Computed values

Q: What does r2SCAN+rVV10 give for polar orthorhombic (Pca21) ZrO2 with Be on 9.38% of the cation sites and compensating vacancies on 4.69% of the O sites (stress-free, one quasi-random Zr29Be3O61 cell) (remark: a more distorted form of the stress-free polar phase is lower)?
A: The mean q$_{B}$(Be) is 1.76 e, the mean q$_{B}$(Zr) is 2.68 e and the mean q$_{B}$(O) is -1.36 e.